DFT results

When a copper substitutional (Cu_Ge) in Ge (at the measured lattice, charge -1, spin 1, about C3v symmetry, nucleus: Ge with 4 Ge at 2.45 to 2.46 Å, 3.96 Å from the atom with the most spin, mean of 6 alike) is calculated with r2SCAN on HSE06 geometries (remark: the ground state is unsure; probably depends on the cell's size; sensitive to the k-mesh; rough, as it's sensitive to the k-mesh; the isotropic part lacks core polarization), the a_iso(⁷³Ge) is -4.50 MHz and the anisotropic ⁷³Ge hyperfine coupling constant b (A∥ = a + 2b) is -1.12 MHz.
When a molybdenum-on-germanium substitution (Mo_Ge) in rutile GeO2 (charge +1, spin 1/2, about D2h symmetry, nucleus: Ge with 6 O at 1.87 to 1.94 Å, 3.47 Å from the atom with the most spin, mean of 4 alike) is calculated with PBEsol on HSE06 geometries (remark: the isotropic part lacks core polarization), the a_iso(⁷³Ge) is -12.2 MHz and the anisotropic ⁷³Ge hyperfine coupling constant b (A∥ = a + 2b) is -0.41 MHz.
When a zinc-on-silicon substitution (Zn_Si) in zinc blende GeSi (an ordered alloy, charge 0, spin 1, about C3v symmetry, nucleus: Ge with 3 Si at 2.37 to 2.40 Å and 1 Zn at 2.46 Å, with the most spin, mean of 3 alike) is calculated with PBEsol on HSE06 geometries (remark: probably depends on the cell's size; the isotropic part lacks core polarization), the a_iso(⁷³Ge) is -7.72 MHz and the anisotropic ⁷³Ge hyperfine coupling constant b (A∥ = a + 2b) is -2.75 MHz.